Simulation summary

orthorhombic MnCo₂ (010) (Cmcm, orthorhombic), 12.7 Å film; GGA-PBEsol; surface energy: 3.5 J/m2
FeCo3PtNi3 (R-3m), Zn substituting for Fe, 1 in 4; GGA-PBEsol; energy of substitution: -0.3 eV
monoclinic FeNi₃P₂ (C2/c, monoclinic); HSE12s; electronic density of states near the Fermi level (within about 0.4 eV): 0.240 states/eV per atom
MgCdZnTe3 (Imm2), (010) surface, 11.2 Å film; r2SCAN+rVV10; electron affinity (EA): 3.4 eV
Cd2HgSSe2 (P3m1), (11-20) surface, 10.6 Å film; HISS; electron affinity (EA): 4.3 eV
Na2MnSnSe4 (I-4), Al substituting for Mn, 1 in 4; HSE (remark: doubtful: it relaxed to a cell whose proportions differ from the given one's by over 8%); calculated largest Eg near the Fermi energy: 2.066 eV; calculated highest occupied to lowest unoccupied eigenvalue gap: 0.000 eV; net spin magnetisation per cell: 4.25 μB; maximum local spin moment: 4.548 μB
ZnAg5Nb2S8 (P1), close pair; HSE; net spin magnetisation per cell: 2 μB
Zn2SbNi3O8 (R-3m), Au substituting for Zn, 1 in 4; r²SCAN (remark: not the ground state); electronic density of states near the Fermi level (within about 0.4 eV): 0.260 states/eV per atom; spin polarization P close to the Fermi level: 89.21 %; net spin magnetisation per cell: 9 μB; maximum local spin moment: 1.437 μB